Computed values

Zr3Ge3N8 [R3] by BLYP => electron effective mass 0.36 m_e
Cs$_{2}$SnGeCl$_{6}$ [Pm, No. 6] by AM05 => electron effective mass 2.96 m_e
TiSi3O8 [C2/m], on the lattice of GeSi3O8 by DFT-r2SCAN (remark: doubtful) => electron effective mass 2.36 m_e
InGaO$_{3}$ [C2/m, No. 12] by mBJ => electron effective mass 0.30 m_e